Computed values

[HSEsol] P7S32SbSn8Tl8 (P1): V/N = 25.0 Å³/atom